## Ba5V3O12Cl in P63/m
r2SCAN+U results
ρ_calc: 4.71 g/cc
energy relative to competing phases: -10 meV per atom

## AlVP4O14 in P21/c
HSE06 results
calculated bandgap: 2.69 eV

## Mo3Ti2HfC6 in P6322
r²SCAN results
magnetic moment: 0.00 μ_B/atom

## Be2TiC2 in P-3m1
r²SCAN results
ρ_calc: 3.68 g/cc
energy relative to competing phases: 8 meV per atom
atomization energy per atom: 6.06 eV per atom
total DOS at the Fermi energy: 0.10 per eV per atom